Calculations on atomic F adsorbed on GaAs(100)-(2×2), ending in As-S pairs (coverage 0.78 per nm²) with HSE06-D3//r2SCAN+rVV10 (remark: not checked against measurements; a bond of the surface opens) yield an adsorption energy (negative if bound) of -2.99 eV and an adsorption energy (against half a free F2 molecule) of -2.22 eV. Calculations on the reactant complex of the gas-phase reaction Si(CH3)2(N(CH3)2)2 + C6H5OH → Si(CH3)2(OC6H5)(N(CH3)2) + HN(CH3)2 (singlet; second reactant: a molecular model of a phenolic hydroxyl; surface modeled: an oxidised carbon mask, or a resist) with PW6B95-D3(BJ)//ωB97X-D3(BJ) (remark: not checked against measurements) yield an enthalpy at 298 K relative to the separated reactants of -34.5 kJ/mol. With rev-vdW-DF2, we obtain for the reaction Ti(CH3CH(CH2)CH3)CpCl2* → Ti(CH3C(CH2)CH3)CpCl2* + H* on Al-terminated γ-TiAl(110) (remark: this method puts whole depositions too far uphill) a reaction energy (each species adsorbed separately) of 0.25 eV. With transition-state theory on HSE06-D3(BJ)//r2SCAN+rVV10, we obtain for the reaction H* + H* → H2(g) (recombinative desorption) at the two atoms of one dimer (Si-H and Si-H) on otherwise clean silicon(001)-2×1 with one gallium atom in the nearest like top site not bonded to the site (surface cell area 2.36 nm²) (remark: r2SCAN+rVV10 missed its lab check on barriers) a log10 of the rate constant of crossing the barrier in s⁻¹ (400 °C) of -4.9, a log10 of the rate constant of crossing the barrier in s⁻¹ (600 °C) of -0.7, a log10 of the rate constant of crossing the barrier in s⁻¹ (800 °C) of 1.9 and a log10 of the rate constant of crossing the barrier in s⁻¹ (1000 °C) of 3.8.